vanadium-doped SnO$_{2}$ (space group P42/mnm) with 4.17% of the tin substituted (1.1×10²¹ dopant atoms/cm³), periodic array of neutral dopants, at the undoped r2SCAN lattice, site symmetry mmm; r2SCAN (remark: not checked against measurements); avg. NN bond length at the V atom: 1.965 angstrom; shortest nearest-neighbour bond length at the vanadium atom: 1.951 angstrom; maximum nearest-neighbour distance of V: 1.972 angstrom; displacement Δr of V relative to the host lattice site: 0.00 angstrom; net magnetic moment per dopant: 1 μ_B; average first-nearest-neighbor (1NN) distance at the host site prior to substitution: 2.064 angstrom